Calculated properties

Calculations on a (1-20)-oriented surface of La5O18Sc3Ti3 [P-1] with DFT (r2SCAN) yield a surface energy of 1.29 J/m².
Calculations on CrGaO5Si [Pnnm] with DFT (r2SCAN) yield a bulk modulus of 160 GPa.
Calculations on Co2Zn3 [P4132] with DFT (r2SCAN) yield a volume of 12.4 Å³ per atom.
Calculations on a (113)-oriented surface of CoGa5Ti [P4/mmm] (no spin) with DFT (r2SCAN) yield a surface energy of 1.14 J/m².